Formula  Case  Functional  Si–Si distance to the leaving group [Å]
first intermediate (INT1) of the F⁻-induced Si-Si bond cleavage in SiF3-Si(OH)3 (silicon cluster model) in water  3 further explicit waters, etchant at 1 mol/L, associative path; at this point: adduct  B3LYP-D4/C-PCM  2.338